Calculated properties

Q: What does HSE06 (partly with r2SCAN force constants) + T-matrix and Boltzmann transport give for phosphorus substituting for nitrogen (PN) in BN (F4̄3m) (1 × 10²⁰ neutral defects per cubic centimeter) (remark: the same calculation in r2SCAN missed its lab check)?
A: The reduction of the lattice thermal conductivity at 300 K is 38 % and the added thermal resistivity at 300 K is 0.69 m K/kW.

Task: estimate the r2SCAN + SOC + Boltzmann transport with a constant mean free path result for L10 AgSbTe₂ (at the r2SCAN equilibrium geometry) (remark: the same calculation in r2SCAN missed its lab check; without dispersion, so weakly bound layers or chains may lie too far apart; the lattice has imaginary phonons at 295 K in one or more functionals; the mean Hall coefficient's sign depends on the scattering that is assumed; may not be converged).
Answer: ordinary weak-field Hall coefficient at 295 K (negative if electron-like) (field along a) 0.933 ×10⁻¹⁰ m³/C, ordinary weak-field Hall coefficient at 295 K (negative if electron-like) (field along c) 1.14 ×10⁻¹⁰ m³/C and ordinary weak-field Hall coefficient at 295 K (negative if electron-like) (averaged over directions) 1.00 ×10⁻¹⁰ m³/C

Task: estimate the HSE06 on r2SCAN geometries result for 1/2[11̄0](111) slip in Si (Fd3̄m) (shuffle-set slip) (remark: not checked against measurements; the cell has little or no gap).
Answer: unstable stacking fault energy (relaxed only along the normal) 1927 mJ/m²

Q: What does PBE0-D3(BJ) give for the gas-phase reaction PtF4 → PtF3 + F (remark: not checked against measurements; spin-orbit coupling is treated only roughly)?
A: The bond dissociation enthalpy at 298 K is 287.7 kJ/mol and the reaction entropy at 298 K and 1 bar is 151 J/(mol K).

Task: estimate the HSE06 result for C on Al's site in wurtzite AlN (P63mc) (charge -2, spin 1/2, about Cs symmetry, nucleus: Al with 4 N at 1.83 to 1.91 Å, 4.39 Å from the atom with the most spin) (remark: this charge is never the stable one).
Answer: quadrupole coupling eQVzz/h of ²⁷Al 3.43 MHz, field-gradient asymmetry η 0.59, net spin on the atom (in its Voronoi cell) 0.003 electrons, net s spin on the atom (in its PAW sphere) 0.001 electrons and net p spin on the atom (in its PAW sphere) 0.001 electrons

Q: What does transition-state theory on rev-vdW-DF2//r2SCAN+rVV10 give for tetrakis(dimethylamido)hafnium adsorbed on amorphous Si₃N₄ film surface with NH₂ and NH site densities of 4.3 and 4.3 nm⁻², respectively (surface cell area 1.16 nm², p = 10 Pa) (remark: not checked against measurements; one patch of a glass that a learned potential made; the adsorbed molecule has a nearly broken bond; the slab has a lower form)?
A: The log10 of the equilibrium fractional coverage by the intact molecule, ignoring reactions (250 °C) is -11.5.

Task: estimate the rev-vdW-DF2//r2SCAN+rVV10 result for the reaction Y* + 3 F* + 2 Hacac(g) → Y vacancy + YF(acac)2(g) + 2 HF(g) at a top Y atom (originally bonded to 3 O and 3 F) on fluorine-terminated bixbyite-type Y₂O₃(111) with a F surface density of 3.1 nm⁻² (lateral cell area of 1.94 nm²) (remark: r2SCAN+rVV10 missed its lab check on which materials etch).
Answer: overall reaction energy per atom removed 6.82 eV

Q: What does optB88-vdW//r2SCAN+rVV10 give for the reaction [C2H3O2]* + Ru(PhEt)(Et-chd) → [C2H3O2]Ru(PhEt)* + Et-chd (Ru(PhEt)(Et-chd) = (1-ethyl-1,4-cyclohexadiene)(ethylbenzene)ruthenium) at a full inhibitor layer of acetic acid (bound by AcOH → C2H3O2* + ½ H2; 5.6 per nm²) on bare TiN(100) (1.78 nm² cell) (remark: not checked against measurements; from a constrained structure, not a true saddle; its electronic state is in doubt)?
A: The activation barrier (from the adsorbed state) is 5.14 eV.

Task: estimate the LAK on r2SCAN geometries result for an O atom (bonded to 2 In, 1 Ga and 1 Zn; 3.28 Å from the defect) at interstitial H (charge -1; as H on metal; nearest metals Zn at 1.7 Å, In at 1.9 Å, Zn at 3.2 Å, Ga at 3.3 Å and Ga at 3.3 Å) in amorphous mixed oxide of indium, gallium and zinc in the atomic proportions 1:1:2 (remark: such values missed their lab check; a learned potential made the glass; usually not the lowest form at this charge).
Answer: quadrupole coupling C_Q of ¹⁷O -3.01 MHz

Q: What does harmonic transition-state theory on r2SCAN+rVV10//rev-vdW-DF2 give for the reaction AlHF2* → AlF2* + H* on Al/Co-terminated CoAl(110) (remark: the same calculation in rev-vdW-DF2 missed its lab check on barriers; the slab's lower magnetic state isn't used)?
A: The log10 of the backward rate constant in s⁻¹ (300 °C, per site at unit coverages) is 12.7 and the log10 of the reaction probability per collision from the gas (300 °C) is 0.0.

Q: What does r2SCAN+rVV10 give for an unsupported 6-cation-layer Hf₀.₅Zr₀.₅O₂ (101) slab cleaved from the tetragonal P42/nmc phase (indexed on a 3.6 × 3.6 × 5.2 Å cell, Hf and Zr in alternate planes, bare, doped with 2 N for O and 1 O vacancy per 45 Å² cell, dopants in the outermost cation layer) (remark: not checked against measurements; the doped film is only metastable)?
A: The mean number of cations bound to N is 3.5, the mean bond length of N is 2.130 Å, the mean Bader charge of N is -1.67 e, the shortest distance from O vacancy to N is 3.31 Å, the shortest distance from N to N is 2.75 Å and the mean change in the bond vectors far from the dopants is 0.01 Å.

Task: estimate the ωB97X-D3(BJ) result for the gas-phase reaction Hf(CH3)2Cp2 + Si(OH)(NH2)3 → Hf(OSi(NH2)3)(CH3)2Cp + CpH (second reactant: a molecular model of a silanol on nitride; surface modeled: silicon nitride).
Answer: Hf-O distance (new bond in the first product) 1.95 Å, Hf-O Mayer bond order (new bond in the first product) 1.00, Hirshfeld charge on the Hf in the first product 0.68 e, H-C distance (new bond in the second product) 1.11 Å and H-C Mayer bond order (new bond in the second product) 0.92

Q: What does r2SCAN ΔSCF on r2SCAN+rVV10 geometries give for a surface Ti atom (bonded to 2 H and 8 Si, and to C of the adsorbate; level with the adsorbate-free surface's top heavy atom) beside reacted Sn(NMe2)4 (split into C2H6NSn (on Si and Ti), 2 × C2H6N (on Ti) and C2H6N (on Si)) on bare C54-TiSi2(001) (coverage 0.64 per nm²) (remark: its lab check passed, but had no case like this; the thin slab distorts; the surface is metastable, as it has a lower form; its calibration, in a metal, may not carry over; other products may be lower)?
A: The core-level Ti 2p3/2 binding energy (from the Fermi level, calibrated to one measured line) is 453.86 eV.

Q: What does PBEsol ΔSCF on r2SCAN geometries give for the gallium-hydrogen pair (Ga_In–Hᵢ) in bixbyite In₂O₃ (charge +1, on the In site with 6 O at 2.13 to 2.23 Å, atom: O with 1 H at 0.99 Å, 3 In at 2.19 to 2.24 Å and 1 O at 2.57 Å, 1.0 Å from the defect) (remark: such values missed their lab check)?
A: The core-level O 1s binding-energy shift (relative to the perfect crystal) is 1.95 eV.

Task: estimate the transition-state theory on CCSD(T)//PBE0-D3(BJ) result for the gas-phase reaction PdCp(allyl) + HF → Pd(allyl)F + CpH (remark: not checked against measurements; the saddle lies below the separated products; the barrier from the reactants' complex may be much higher).
Answer: log10 of the rate per molecule in s⁻¹ under 100 Pa of the co-reactant (200 °C) -4.0, log10 of the rate per molecule in s⁻¹ under 100 Pa of the co-reactant (300 °C) -2.6 and log10 of the rate per molecule in s⁻¹ under 100 Pa of the co-reactant (400 °C) -1.8

Task: estimate the ωB97M-V//ωB97X-D3(BJ) result for the gas-phase dissociation MoCp(OMe)⁺ → Mo(OMe) + Cp⁺ (remark: not checked against measurements).
Answer: dissociation energy at 0 K 6.52 eV